DFT results

orthorhombic O7TaY3 (space group #63), +2.25% [001]/[100] shear strain by r²SCAN (remark: doubtful) -> me* 1.02 mₑ